[HSE06] near-interfacial V_Si center in a Si4O5N2-on-Si(001) stack, 7.7 Å into the Si from interface 1, at a site bonded to 4 Si (remark: one site in one model; a broken-symmetry spin state; this method missed its lab check): Et − Ev (0/-1), Si = 0.71 eV, EC − Et (0/-1, Si) = 0.42 eV, Fermi level above the amorphous Si4O5N2 VBM at which charge states 0 and -1 have equal formation energy = 3.23 eV, (0/-1) charge transition level below the CBM of amorphous Si4O5N2 = 2.78 eV